Simulation summary

We ran HSE06 on Na on the Ti site in rhombohedral BaTiO3 and found that its dNN(Na–O) at q = 0 is 2.07 Å, its off-center displacement of Na (charge state 0) is 0.13 Å, its dNN(Na–O) at q = -1 is 2.21 Å, its off-center displacement of Na (charge state -1) is 0.21 Å, its dNN(Na–O) at q = -3 is 2.22 Å and its off-center displacement of Na (charge state -3) is 0.18 Å.